{"compound": "rhombohedral Sb2Te3", "space_group": "R-3m", "system": "ε_biax = +1.5% in the (10-10) plane", "method": "DFT-LDA", "N(E) within ~0.2 eV of E_F [states/eV per atom]": 0.276}